First-principles data

crystal  space group  theory  formation energy [eV/atom]
Fe3 Ni5 Pt2  P4/mmm  SevenNet-l3i5 (machine-learned potential)  -0.08
Cd2 S2 Se3 Zn3  Imm2  AM05  -0.64
Au6 In1 Sn1  Cmmm  PET-OMat-S (machine-learned potential)  -0.11
C₄H₅N₃Te  P1̄  rVV10  0.04